Computed values

Na/Si(100)-p(2×2) (single adatom, clean surface with buckled dimers) | r²SCAN+rVV10 (remark: probably depends on the cell's size) | shortest interatomic distance to Si at the equilibrium adsorption site (lowest in energy): 3.14 Å | perpendicular height over the clean surface's highest atom, in the most favorable site: 0.99 Å | Bader charge at the preferred adsorption site: 0.87 e | absolute Hirshfeld spin moment of the adatom at its most stable site: 0.00 μB
isolated Mg adatom on the clean (010) surface of NiSi (space group Pnma, shortest axis b) | r²SCAN+rVV10 (remark: probably depends on the cell's size; the thin slab distorts; the surface is metastable, as it has a lower form) | minimum adatom–Si distance at the TS of the lowest-barrier hop: 2.53 Å | saddle-point height over the outermost atom of the clean surface, lowest-energy hopping path: 1.74 Å | net Bader charge at the saddle point of the lowest-energy hopping path: 1.24 e | magnitude of the Hirshfeld atomic spin population N↑ − N↓ of the adatom at the easiest hop's saddle point: 0.00 μB